Calculated properties

Q: What does DFT-r2SCAN give for neutral N in an interstitial position ($\mathrm{N_{i}}$) in MgIrPtZn [F$\bar{4}$3m, cubic] (32-atom cell, from the pure elements)?
A: The defect formation energy is 3.11 eV.

Task: estimate the DFT-r2SCAN result for an Y atom occupying a Ca lattice site (YCa) in Ca$_{2}$Cu$_{3}$O$_{5}$ [Cmmm, orthorhombic] (1 in 8).
Answer: substitution energy -2.10 eV

Q: What does DFT-r2SCAN give for the (101) Ti$_{5}$InBi$_{2}$ surface [I4/mcm, tetragonal] (12.0 Å film)?
A: The surface energy is 1.24 J/m².

Q: What does DFT-HSE06 give for the (10$\bar{1}$0) TiFeP surface [P$\bar{6}$2m, hexagonal] (5.1 Å film)?
A: The net moment is 0.78 μB per atom.